At the PBEsol+D3(BJ) level, SrTe3 [P-42_1m, #113] shows an average volume per atom of 30 A^3/atom.
According to r2SCAN meta-GGA, Pd9Cu2Bi [P4/mmm] has a cell length a of 3.995 Å and a c-axis lattice parameter of 11.40 Å.
According to GGA-PBEsol, a vanadium atom occupying a silicon lattice site (site 2 of 2) in SiO2 (silicon(IV) oxide) [Ibam, #72] (on 1 of 12 sublattice sites) has a cell spin magnetic moment of 1 μ_B and a largest on-site spin moment of 0.750 μ_B.
According to MS2, Zr2TiSiO8 [Pm, #6] (remark: doubtful: it includes the strain energy of another functional's geometry) has a mixing enthalpy with respect to Pmn21 ZrTiO4 and Pmn21 ZrSiO4 of 1.756 meV atom⁻¹.
At the r2SCAN+rVV10 level, an iron atom occupying a vanadium lattice site in paramontroseite vanadium(IV) oxide [Pnma, #62] (on 1 of 8 sublattice sites) shows a D(E) averaged from about 0.4 eV below to about 0.4 eV above E_F of 0.450 states/eV per atom, a spin polarization near the Fermi level of 48.35 %, a cell spin magnetic moment of 10.92 μ_B and a largest on-site spin moment of 3.908 μ_B.
According to PET-OMat-S+D3(BJ) (machine-learned potential), MgZn2Al3Sb3Te3 [Cm, #8] has a bulk modulus B of 49 GPa.
At the HISS level, the (110) facet of Ti5WCo4 [P4/mmm, #123] (6.4 Å thick layer) shows a computed VBM–CBM gap of 0.0 eV.
At the DFT-LDA level, a neutral vacant scandium site (next to 3 S and 3 Se) in Sc4SeS3 [P6_3/mmc, #194] (48-atom supercell) shows a D(E) averaged from about 0.4 eV below to about 0.4 eV above E_F of 0.462 states/eV per atom.
According to r2SCAN+SOC, an antimony atom occupying a sulfur lattice site (next to 3 Nb) in a sheet of NiNb2S4Se2 (on 1 of 12 sublattice sites) (remark: doubtful) has a vacuum work function of 5.2 eV.
According to WC, the (001) surface of ScCu2Si [Cmcm] (12.6 Å film) has a D(E) averaged from about 0.2 eV below to about 0.2 eV above E_F of 0.322 states/eV per atom.
At the r2SCAN meta-GGA level, a neutral native platinum interstitial in La3RhPt2Sn3 [P31m, #157] (27-atom supercell) shows a max. displacement of host atoms of 0.591 Å.
According to MACE-MPA-0 (machine-learned potential), Ta2W5 [R-3m, #166] (remark: without LO-TO splitting) has a top zone-centre optical mode of 188 cm⁻¹.
At the HSE06 hybrid DFT level, the (11-20) facet of AuAgCuIn [P3m1, #156] (4.5 Å thick layer) (remark: doubtful: it includes the strain energy of another functional's geometry) shows an E_surf of 0.7 J m-2.
At the DD-r2SCANH level, a zinc atom occupying an iron lattice site (site 1 of 2) in FeCl3 (iron trichloride) [P1, #1] (on 1 of 8 sublattice sites) shows a computed widest band gap in the vicinity of the Fermi level of 2.782 eV, a computed HOMO-LUMO gap of 1.016 eV, a cell spin magnetic moment of 4 μ_B and a largest on-site spin moment of 4.038 μ_B.
According to r2SCAN+D3(BJ), a sheet of Bi2Sb2S3Te3 [Pm, #6] (1 layer thick) has a hole eff. mass (directional harmonic avg.) of 0.429 m_e.
At the r2SCAN meta-GGA level, the (10-11) surface of Li2CaAg2P2 [R-3m] (10.9 Å film) shows an IP of 3.6 eV.